| crystal | symmetry | system | theory | result |
|---|---|---|---|---|
| trigonal AlGaCu₂O₄ | P-3m1, #164 | at 8 GPa | PET-OMAD-S (machine-learned potential) | volume per atom 10 Å³ per atom |
| rutile MoO2 | P42/mnm | +3.6% shear strain between [110] and [001] | PBEsol+SOC | magnetic moment 0.6 μB per atom |
| monoclinic Al₂In₂N₃As | C2, #5 | on the lattice of In2Al2N3P | HSE06 hybrid DFT | calculated band-gap energy 1.0 eV |
| Mg4PdAg | P4/mmm | - | r2SCAN meta-GGA | volume per atom 19 Å³ per atom |